Calculated properties

At the PBEsol level, the band of the C-H stretch of CH bonded to two C and Ru (the lower in wavenumber of 2 such; 2 modes per cell) at the reacting site after the step Ru(chd)(CO)3 → Ru(chd)(CO)2* + CO (chd = 1,3-cyclohexadiene) on β-Si₃N₄(0001) (NH₂: 6.0 nm⁻², NH: 6.0 nm⁻²) (1.5 nm² per periodic cell) (remark: such values missed their lab check in r2SCAN+rVV10; the product may have lower forms) shows a harmonic band position averaged over modes with intensities as weights of 3046 cm-1.

According to PBEsol, the band of the Si-O stretch of OH bonded to Hf and Si (one mode per cell) at the reacting site before the step O-Hf(OMe)3* + H2S → O-Hf(OMe)2(SH)* + MeOH (earlier: Hf(OMe)4 monomer binds at O-H and loses OMe as MeOH) on SiO₂(101) (α-cristobalite, 4.9 single silanols/nm²) (1.6 nm² per periodic cell) (remark: such values missed their lab check in r2SCAN+rVV10) has a harmonic normal-mode frequency of 836 cm-1.